DFT results

BaCu2SnS4 (P3121) / DD-r2SCANH with spin-orbit coupling / energy by which the lowest direct gap exceeds the band gap with the DD-r2SCANH functional 0.01 eV
SrLiAs (Pnma) / DD-r2SCANH with spin-orbit coupling / energy by which the lowest direct gap exceeds the band gap with the DD-r2SCANH functional 0.00 eV